r2SCAN+rVV10 run on Cl-covered Ru(10-10) at a coverage of 8.7 Cl atoms/nm², starting from the clean surface, removal of one surface atom as RuCl3(g), in-plane supercell area: 0.92 nm2 (remark: not checked against measurements; an upper bound; its electronic state is in doubt; r2SCAN+rVV10's magnetism here may be an artefact) finished: E_removal (easiest site found, any ligands from the surface) = 7.95 eV
rev-vdW-DF2 run on reaction Al(CH3CH(CH2)CH3)2* + Ni(tmeda)Cl2* → Al(CH3CH(CH2)CH3)2Cl* + Ni(tmeda)Cl* on Al-terminated Ni2Al3(10-11), tmeda: tetramethylethylenediamine (remark: this method missed its lab check; only an estimate, as no saddle converged) finished: barrier height from the separately adsorbed reactants = 1.02 eV